First-principles data

harmonic transition-state theory on optB88-vdW//rev-vdW-DF2 predicts that the reaction Al(iPr-amd)* → Al* + iPr-amd* on Al-terminated θ-CuAl2(001) (iPr-amd: N,N'-diisopropylacetamidinate) (remark: the same calculation in rev-vdW-DF2 missed its lab check on barriers; no saddle, as the path falls straight to the products) has a log10 of the rate constant of the forward reaction in s⁻¹ at 200 °C of 9.1, a log10 of the rate constant of the forward reaction in s⁻¹ at 300 °C of 9.9, a log10 of the rate constant of the forward reaction in s⁻¹ at 400 °C of 10.5 and a lg(k_rev/s⁻¹) at 300 °C, site-normalised, unit coverages of 5.9. HSE06+D3(BJ)//r²SCAN+rVV10 predicts that a supported W6 cluster on CH3-modified SiO2(101) (α-cristobalite phase, Si-CH3 density 4.9 nm⁻²) (lowest-energy structure found, unreacted with the surface) (remark: the same calculation in r2SCAN+rVV10 missed its lab check; rests on an intact structure that is metastable against reacting with the surface) has an energy per atom to break the cluster up completely into isolated adatoms on the surface of 3.83 eV, a mean adsorption energy per atom relative to free atoms (positive = exothermic) of 4.26 eV and a fragmentation energy into adsorbed clusters of 4 and 2 atoms of 7.42 eV. DD-r²SCAN predicts that the Va(Si) defect in hafnon (HfSiO4) (N↑ − N↓ equivalent to 2 μB at q = -2 and 1 μB at q = -3) (remark: one charge is never the lowest (negative U); the spin is unsure; such values missed their lab check) has a FWHM at 0 K of the luminescence from electron capture by a centre of charge -2 of 0.56 eV and a PL band width W(0 K) for hole capture by the -3 state of 0.55 eV. DFT (LDA) gives ZrO2 (Pca2₁) doped with Si at 6.25% of the cation sublattice (zero stress, one Zr30Si2O64 special quasirandom structure (SQS)) (remark: not checked against measurements; uncertain, as one strain is very soft) a VRH bulk modulus of 203 GPa and a Hill average of the shear modulus, μ_H of 82 GPa.